Calculated properties

a (001)-oriented rocksalt vanadium(IV) carbide surface (Fm$\bar{3}$m) (10.3 Å film) was studied in revPBE (remark: doubtful: it includes the strain energy of another functional's geometry), where its E$_{surf}$ equals 1.00 J m⁻². Experimentally, VC (Fm-3m) has a mean surface energy of 1.35 J/m².
a (11$\bar{2}$0)-oriented Ge$_{3}$La$_{3}$Sc surface (P$\bar{6}$m2) (7.0 Å film) was studied in vdW-DF2 (remark: doubtful: it includes the strain energy of another functional's geometry), where its E$_{surf}$ equals 1.00 J m⁻².
The (100) surface of Ga3PAs2 (Imm2) (3.9 Å film) was studied in DFT (PBE) (remark: doubtful: it includes the strain energy of another functional's geometry), where its E$_{surf}$ equals 0.51 J m⁻².
a (010)-oriented Al$_{2}$Ba$_{3}$Si$_{2}$ surface (Immm) (10.2 Å film) was studied in PET-OMAD-S (machine-learned potential), where its E$_{surf}$ equals 0.59 J m⁻².
Within DFT-LDA, a (10$\bar{1}$0)-oriented hexagonal gallium mononitride surface (8.4 Å film) (remark: doubtful: it includes the strain energy of another functional's geometry) is found to have an E$_{surf}$ of 1.96 J m⁻².
Within DFT (PBEsol), a (001)-oriented rocksalt tin monoarsenide surface (14.3 Å film) (remark: doubtful) is found to have an E$_{surf}$ of 0.48 J m⁻².
Within MACE-MPA-0 (machine-learned potential), the (10$\bar{1}$0) surface plane of rhenium (Re) (P6$_{3}$/mmc) (9.6 Å film) is found to have an E$_{surf}$ of 2.85 J m⁻².
a (100)-oriented NbO$_{4}$Ti surface (Cmmm) (9.9 Å film) was studied in DFT (PBE), where its E$_{surf}$ equals 0.83 J m⁻².
Within MACE-MPA-0+D3(BJ) (machine-learned potential), a (010)-oriented As$_{3}$PTa$_{2}$ surface (Cm) (8.3 Å film) is found to have an E$_{surf}$ of 2.19 J m⁻².
Within PET-MAD-S 1.6 (machine-learned potential), a (10$\bar{1}$0)-oriented Al$_{5}$InN$_{6}$ surface (P31m) (14.4 Å film) is found to have an E$_{surf}$ of 2.34 J m⁻².
Within DFT (PBEsol), the (111) surface of L12 MnNi3 (Pm-3m) (8.2 Å film) (remark: doubtful: it includes the strain energy of another functional's geometry) is found to have an E$_{surf}$ of 2.76 J m⁻².
Within PET-MAD-S 1.6 (machine-learned potential), a (10$\bar{1}$1)-oriented Al$_{4}$Mg surface (R$\bar{3}$m) (7.6 Å film) is found to have an E$_{surf}$ of 0.92 J m⁻².
Within WC, the (11-20) surface of GeSnC2 (R3m) (3.4 Å film) (remark: doubtful: it includes the strain energy of another functional's geometry) is found to have an E$_{surf}$ of 1.01 J m⁻².
a (100)-oriented O$_{4}$TiV surface (I$\bar{4}$m2) (7.5 Å film) was studied in SevenNet-l3i5 (machine-learned potential), where its E$_{surf}$ equals 0.55 J m⁻².
The (0001) surface of Mn3Fe4 (R-3m) (11.2 Å film) was studied in MEAM (force field), where its E$_{surf}$ equals 2.17 J m⁻².
Within MACE-MPA-0 (machine-learned potential), a (001)-oriented Si$_{6}$VW$_{2}$ surface (Immm) (9.5 Å film) is found to have an E$_{surf}$ of 2.57 J m⁻².